## Ta2VO6 (space group P42/mnm)
r2SCAN+D3(BJ) results
remark: not the ground state
maximum atom-resolved spin moment: 2.217 μB

## In1 Pd2 Zr3 (space group P4/mmm)
DFT (PBEsol) results
lowest Γ-point phonon frequency excluding acoustic modes (imaginary reported as negative): 71.30 cm^-1

## Ti2Au2AlIn (space group Amm2)
r2SCAN meta-GGA results
compression modulus: 135 GPa

## Pd3NiS4 (space group P42/m)
MACE-MPA-0 (machine-learned potential) results
heat of formation: -0.37 eV atom⁻¹

## Al3 Au1 Sc2 (space group P6₃/mmc)
DFT (PBEsol) results
lowest Γ-point phonon frequency excluding acoustic modes (imaginary reported as negative): 64.74 cm^-1

## Ag1 Ba2 Ir3 Sn4 (space group P-4m2), neutral native Ir interstitial, 30-atom cell, from the pure elements
PET-MAD-S 1.6 (machine-learned potential) results
E_form: 1.51 eV

## ordered Zr₀.₅Ti₀.₅Te₂ (space group P2/m), S substituting for Te (next to 1 Ti and 2 Zr), 1 in 16
HSE06+D3(BJ) results
remark: doubtful: it includes the strain energy of another functional's geometry
substitutional energy: -1.05 eV

## Al1 Rh2 Ta1 (space group I4/mmm)
r2SCAN meta-GGA results
heat of formation: -0.82 eV atom⁻¹